{"compound": "MgSc2Ga", "space_group": "Fm-3m, cubic", "method": "MS-PBEl", "volume [Å³ per atom]": 21}